DFT results

Within HSE12s, VCrB2 [Amm2] (at 10 GPa) is found to have a volume per atom of 8 A^3/atom. Within rVV10, Ga₂In₂S₃Se [Cm, No. 8] (+2% biaxial strain in the (100) plane) (remark: without LO-TO splitting) is found to have an ω_max(Γ) of 300 cm^-1.